Calculated properties

atomic P adsorbed on Al/Cu-terminated θ-CuAl2(101)
functional: rev-vdW-DF2
nearest surface Al distance from adsorbate P: 2.43 Å
nearest surface Cu distance from adsorbate P: 2.46 Å

PH$_3$ on Al-terminated NiAl(100)
functional: rev-vdW-DF2
nearest surface Al distance from adsorbate P: 2.44 Å
maximum P–H bond distance in the adsorbate: 1.43 Å